First-principles data

r2SCAN on r2SCAN+rVV10 geometries gives an O atom (in C6H18N3O3Ti; bonded to 2 O) of the adsorbed product of the step O-Ti(NMe2)3* + O3 → O-Ti(NMe2)2(NMeCH2-OOOH)* (earlier: Ti(NMe2)4 binds at O-H and loses NMe2 as HNMe2) on hydroxylated anatase TiO₂(001) slab with 4.7 terminally bound OH per nm² of surface (areal coverage of 0.78 per square nanometer) (remark: the real surface's full reconstruction is left out; the product may have lower forms) a Bader charge on O in the ground state of -0.04 e.
PBEsol on r2SCAN geometries gives Li migration by the vacancy mechanism in TaB2 (P6/mmm) (on Ta's site, paired with a vacancy of Ta) (remark: the same calculation in r2SCAN missed its lab check) an activation energy for diffusion with a frozen-in vacancy concentration of 6.37 eV.
r2SCAN molecular dynamics predicts that one impact of a neutral 25 eV Ar atom on Cl-terminated Si(100)-(2×1) with 3.4 Cl per nm² replaced by F (straight down the normal, aimed 1.55 Å off the F atom sitting 1.5 Å above the top and 1.89 Å off the Si atom at the top, slab at 0 K, depth measured downward from the host's highest atom, negative above) (remark: one trajectory, not a mean) has a net potential-energy increase ΔEp after 38.6 fs of 3.24 eV, a net potential-energy increase ΔEp after 45.5 fs of 6.05 eV, a net potential-energy increase ΔEp after 65 fs of 13.01 eV, a net potential-energy increase ΔEp after 84.9 fs of 14.68 eV, a net potential-energy increase ΔEp after 251.6 fs of 15.07 eV and a net potential-energy increase ΔEp after 374.5 fs of 8.98 eV.
hybrid DFT (HSE06) gives a C dangling bond (backed by three Si, a C adatom over a second-layer C) with added OH near the interface of SiO2 on the polar faces of 4H-SiC (0.4 Å inside the amorphous SiO₂ layer from interface 1, which it forms with the Si face ((0001)) of 4H-SiC) (remark: one site in one model; the defect moves or rebonds away from this site; its depth differs with its charge; this method missed its lab check) an isotropic HFCC (29Si) of the atom with the largest spin population, charge state +1 of -79.7 MHz.